Calculated properties

A Na dopant on a Mo site (Na$_{\mathrm{Mo}}$) in 2H-MoTe$_2$ in P6$_3$/mmc was studied in r²SCAN+rVV10 (remark: this charge state isn't settled), where its shortest Na–Te bond length, q = 0 equals 2.86 angstrom, its magnitude of the Na displacement from its lattice site for defect charge 0 equals 0.37 angstrom, its shortest Na–Te bond length, q = -1 equals 2.85 angstrom, its magnitude of the Na displacement from its lattice site for defect charge -1 equals 0.15 angstrom, its shortest Na–Te bond length, q = -3 equals 2.87 angstrom and its magnitude of the Na displacement from its lattice site for defect charge -3 equals 0.08 angstrom.